{"formula": "CoNiAg", "sg": "P3m1", "xc": "DFT-PBEsol", "magnetization M [μ_B/atom]": 0.77}
{"formula": "LiMgIr4Sn4", "sg": "Pmm2", "xc": "DFT-PBEsol", "mean atomic volume [Å3/atom]": 18.3}